pristine Si(100) in the p(2×2) buckled-dimer reconstruction after an uptake of 5.1 F atoms nm⁻², recoil ejection of SiF from the surface, 8.243 eV center-of-mass recoil of SiF along the outward normal, with its Si atom 1.51 Å below the highest atom and 3 Si-Si bonds to the substrate, cell area 1.18 nm², T = 0 K, one trajectory | r2SCAN molecular dynamics | magnetic moment within the SiF's atomic spheres (at 9.11 fs) 0.00 μB | magnetic moment within the SiF's atomic spheres (at 19.12 fs) 0.00 μB | magnetic moment within the SiF's atomic spheres (at 31.21 fs) 0.21 μB | magnetic moment within the SiF's atomic spheres (at 46.28 fs) 0.10 μB | magnetic moment within the SiF's atomic spheres (at 62.44 fs) 0.00 μB | magnetic moment within the SiF's atomic spheres (at 83.3 fs) 0.00 μB